| Compound | Case | Functional | Remark | Result |
|---|---|---|---|---|
| the aqueous cleavage of the Ti-N bond of Ti(NH2)3-NHTi(NH2)3 (a cluster model of a nitrogen-rich nitride of Ti) by water | 3 further explicit waters, in pure water, hydrolysis | r2SCAN-D4/SMD//B3LYP-D4 | this method missed its lab check; includes the metal's uptake of water; the metal may hold too few waters; forms with a further bridge, which can be much lower, were left out | G_rel of the reactant complex (RC) at 25 °C, with the infinitely separated reactants set to zero -341.2 kJ/mol; Gibbs free energy of activation for Ti–N bond cleavage at 25 °C relative to the separated reactants -310.8 kJ/mol; relative Gibbs energy of the post-reaction complex (25 °C, separated reactants as zero) -380.5 kJ/mol |
| gas-phase reaction AlH2Cl → AlCl + H2 | - | PBE0-D3(BJ) | - | transition-state imaginary frequency, given as a positive number 1297 cm-1; shortest Al-H distance in the transition state (breaking bond) 1.586 Å; longest Al-H distance in the transition state (breaking bond) 1.833 Å; forming H–H bond length in the transition state 1.407 angstrom |